one Bi atom on freestanding single-layer graphene hosting a DV(555-777) defect by RPBE on r2SCAN+rVV10 geometries (remark: not checked against measurements; assumes that the spin changes freely) -> energy barrier for passing through the monolayer from the landing site 8.49 eV
one Li atom adsorbed on 2% biaxially tensile-strained free-standing pristine monolayer 1H-MoS2 by r2SCAN+rVV10 (remark: not checked against measurements; the saddle is unconfirmed; assumes that the spin changes freely) -> energy barrier for passing through the monolayer from the landing site 3.84 eV